Computed values

Formula & Space group & Method & Result \\
\hline
ordered Mg$_{2.75}$Zn$_{2.25}$Cu & Cmmm & DFT (r2SCAN) & absorption cross section per unit volume of a small sphere in water from 400 to 700 nm 7.5 μm²/μm³; absorption cross section per unit volume of a small sphere in water from 700 to 1350 nm 1.6 μm²/μm³ \\
S$_2$TeZr & P2$_1$/m & r2SCAN+rVV10 & average electron effective mass 0.20 mₑ \\
Ni5SiS2 & I4/mmm & r2SCAN+rVV10 & per-atom electron population of the occupied Ni(3d) states 8.8; Ni 3d-band center vs. E$_F$ (occupied states) -2.52 eV; per-atom electron population of the occupied Si(3p) states 3.1; Si 3p-band center vs. E$_F$ (occupied states) -5.36 eV; per-atom electron population of the occupied S(3p) states 4.5; S 3p-band center vs. E$_F$ (occupied states) -4.54 eV \\
Cl$_6$KNpTl & P$\bar{3}$1c & r2SCAN+U & avg. Bader charge (K) 0.88 e; avg. Bader charge (Tl) 0.81 e; avg. Bader charge (Np) 2.36 e; avg. Bader charge (Cl) -0.68 e \\
AlCa$_8$In$_2$ & Immm & DFT (r2SCAN) & per-atom electron population of the occupied In(5s) states 1.6; In 5s-band center vs. E$_F$ (occupied states) -5.24 eV; per-atom electron population of the occupied In(5p) states 4.0; In 5p-band center vs. E$_F$ (occupied states) -1.18 eV; per-atom electron population of the occupied Al(3p) states 3.8; Al 3p-band center vs. E$_F$ (occupied states) -1.21 eV \\
CoV(PO4)2 & P21/m & r2SCAN+U & hole effective mass along the b axis 2.4 mₑ; hole effective mass along the a axis 4.2 mₑ; effective mass of holes along c* 22 mₑ \\
KNaGa2I4 & P2/m & r2SCAN+rVV10 shifted to the HSE06 gap & static index of refraction (electronic only) 2.17; optical permittivity ε$_{opt}$ 4.69; n(589 nm) 2.29; Δn(λ → ∞) 0.020; birefringence (λ = 589 nm) 0.027; ν$_d$ 13 \\
SrPu(BO3)2 & R-3 & DFT (r2SCAN) & volume per atom 13.2 Å^3/atom \\
AlMn$_3$Zr$_2$ & C2/m & DFT (r2SCAN) & bulk modulus K 89 GPa \\
Ni$_9$SnTi$_2$ & P4/mmm & DFT (r2SCAN) & DOS at the Fermi level (SOC included) 0.16 per eV per atom \\
LaMg$_4$Sc & F$\bar{4}$3m & DFT (r2SCAN) & intensity reflection coefficient at 450 nm 61 %; intensity reflection coefficient at 550 nm 60 %; intensity reflection coefficient at 633 nm 58 %; intensity reflection coefficient at 650 nm 57 % \\
Cr$_2$N$_7$Sr$_5$ & P$\bar{1}$ & r2SCAN shifted to the HSE06 gap & static index of refraction (electronic only) 2.41; optical permittivity ε$_{opt}$ 5.79; n(589 nm) 2.60; Δn(λ → ∞) 0.190; birefringence (λ = 589 nm) 0.267; photon energy at which the direct absorption coefficient reaches 1 μm⁻¹ 2.32 eV \\